Hf2CAs in P6_3/mmc | HISS | calculated band-gap energy 0.00 eV
In2GaAlP2As2 in Cm | evGW0@r2SCAN | calculated band-gap energy 1.57 eV